Calculated properties

H-covered Si0.5Ge0.5(100)-(2×1) in which both atoms of every dimer carry one H each, reaction Si-H* + BuSH → Si-SBu* + H2 (BuSH = butanethiol), 1.22 nm² of surface per supercell by optB88-vdW//r2SCAN+rVV10 (remark: r2SCAN+rVV10 missed its lab check on barriers; one random arrangement of the alloy) => transition-state energy relative to the adsorbed state 1.53 eV, ΔETS (vs. separated reactants) 1.02 eV
OH-terminated α-cristobalite SiO2(101), 4.9 single SiOH/nm², reaction O-AlMe2* + H → O-AlMe(CH2)* + H2 (hydrogen abstraction by a radical; following O-H* + AlMe3 → O-AlMe2* + CH4; the grafted Al is bonded to one O and one OH of the surface), slab model with a 1.63 nm² lateral cell by HSE06-D3(BJ)//r2SCAN+rVV10 (remark: not checked against measurements) => forward reaction barrier from the adsorbed state 0.28 eV, relative energy of the transition state (zero = separated reactants) 0.26 eV, reverse reaction barrier relative to the adsorbed product state 0.44 eV, overall barrier height, largest energy difference between any state and a later, higher one, counting desorption 0.28 eV
H-Si(111) surface, reaction SnCl4(g) + H* → SnCl3* + HCl(g) (exchange with a surface group; the two bonds swap partners) at a surface Si atom, simulation box cross-sectional area: 1.15 nm2 by HSE06-D3(BJ)//r2SCAN+rVV10 (remark: not checked against measurements; other bonds change too) => barrier height ΔE‡ referenced to the adsorbed reactant state 1.73 eV, transition state energy ETS referenced to the non-interacting reactants 1.24 eV, reverse barrier height measured from the adsorbed product state 2.06 eV, largest energy rise from any state to any later state along the reaction coordinate, including product desorption 1.74 eV
amorphous Si3N4 with 4.3 NH2 and 4.3 NH per nm², reaction N-H* + MoO2(acac)2 → N-MoO2(acac)* + Hacac (MoO2(acac)2 = bis(acetylacetonato)dioxomolybdenum) at a full inhibitor layer of acetic acid (bound by AcOH + NH2* → C2H3O2* + NH3; 4.3 per nm²), less one molecule per cell,, 1.16 nm² cell by rev-vdW-DF2//r2SCAN+rVV10 (remark: not checked against measurements; crowded by its periodic images; its edge-sharing tetrahedra may be unusually reactive; one patch of a glass that a learned potential made; the slab has a lower form) => transition-state energy relative to the adsorbed state 1.57 eV